First-principles data

Within r2SCAN, BaCaZnS₃ (space group Cmcm, no. 63) is found to have a conduction-band effective mass of 0.47 m_0. CuIn2PS2 (space group I-4m2) was studied in PBEsol (remark: doubtful), where its lattice thermal conductivity in the c direction at room temperature equals 7.730 W m⁻¹ K⁻¹. Within PET-MAD-S 1.6 (machine-learned potential), Rb₂AuH (space group R3̄m, no. 166) is found to have an atomic volume of 34 A^3/atom. Within rev-vdW-DF2, 1T-SnSe2 (space group P-3m1) (+3% biaxial strain in the (0001) plane, other dimensions held) (remark: doubtful: the gap is so narrow that the bands may be crossed or inverted) is found to have a calculated VBM–CBM gap of 0.1 eV. As measured, unstrained SnSe2 (CdI2 type (C6), P-3m1) has a band gap of 1.0 eV (indirect). Within r2SCAN, InAsS₄ (space group I4̄, no. 82) is found to have a calculated VBM–CBM gap of 2.3 eV. Ca2CdO3 (space group P-3m1) was studied in HSE06, where its calculated minimum direct band gap equals 3.971 eV. hexagonal La2O3 (space group P-3m1) (+2% uniaxial strain along [1-100], other dimensions held) was studied in DD-RSH-CAM, where its calculated minimum direct band gap equals 6.475 eV. Experiment gives La2O3 (C-form, Ia-3) an optical gap of 5.6 eV (film, onset of strong absorption, UV absorption edge). AsP₃ (space group R3, no. 146) was studied in QSGW, where its calculated VBM–CBM gap equals 1.6 eV.